{"compound": "Sc4ZrIn5", "space_group": "P4/mmm", "method": "r²SCAN", "ρλ along the worst axis [×10⁻¹⁶ Ω m²]": 69.2}
{"compound": "LaMgAg4In2", "space_group": "R-3m, rhombohedral", "method": "r²SCAN", "ρλ along the worst axis [×10⁻¹⁶ Ω m²]": 15.8}
{"compound": "CaAu5Zn", "space_group": "I-4m2", "method": "r²SCAN", "ρλ along the worst axis [×10⁻¹⁶ Ω m²]": 17.1}
{"compound": "Y5BiS4", "space_group": "C2/m, monoclinic", "method": "r²SCAN", "ρλ along the worst axis [×10⁻¹⁶ Ω m²]": 29.2}
{"compound": "CaNiAl3", "space_group": "I4mm, tetragonal", "method": "r²SCAN", "ρλ along the worst axis [×10⁻¹⁶ Ω m²]": 11.5}
{"compound": "Ca3Pt2Ga2", "space_group": "Pbcm", "method": "r²SCAN", "ρλ along the worst axis [×10⁻¹⁶ Ω m²]": 81.1}
{"compound": "Y8Al3Ge9", "space_group": "C2/m, monoclinic", "method": "r²SCAN", "ρλ along the worst axis [×10⁻¹⁶ Ω m²]": 39.7}
{"compound": "YMoGe3", "space_group": "P6_3/mmc, hexagonal", "method": "r²SCAN", "ρλ along the worst axis [×10⁻¹⁶ Ω m²]": 51.0}
{"compound": "Sr2YMg9", "space_group": "R-3m, rhombohedral", "method": "r²SCAN", "ρλ along the worst axis [×10⁻¹⁶ Ω m²]": 18.1}
{"compound": "MgBi2", "space_group": "Cmcm", "method": "r2SCAN+rVV10", "ρλ along the worst axis [×10⁻¹⁶ Ω m²]": 29.5}
{"compound": "Ru2RhPt", "space_group": "P4mm, tetragonal", "method": "r²SCAN", "ρλ along the worst axis [×10⁻¹⁶ Ω m²]": 7.01}
{"compound": "La6PtGa2", "space_group": "P-62m, hexagonal", "method": "r²SCAN", "ρλ along the worst axis [×10⁻¹⁶ Ω m²]": 46.8}
{"compound": "La6IrAg5", "space_group": "Cmmm, orthorhombic", "method": "r²SCAN", "ρλ along the worst axis [×10⁻¹⁶ Ω m²]": 21.7}
{"compound": "Ru2BrCl5", "space_group": "Pmmn, orthorhombic", "method": "r2SCAN+rVV10", "ρλ along the worst axis [×10⁻¹⁶ Ω m²]": 121, "charge-current spin polarization P_j [%]": -13}
{"compound": "Ba2Pd6InB", "space_group": "R-3m, rhombohedral", "method": "r²SCAN", "ρλ along the worst axis [×10⁻¹⁶ Ω m²]": 24.7}
{"compound": "Au8InSb4", "space_group": "P-1, triclinic", "method": "r²SCAN", "ρλ along the worst axis [×10⁻¹⁶ Ω m²]": 24.0}